MgIn2Ga (P4/mmm) / r2SCAN / formation energy per atom: -0.03 eV atom⁻¹
Cd2BeTe3 (Cmc2_1) / r2SCAN+rVV10 / formation energy per atom: -0.48 eV atom⁻¹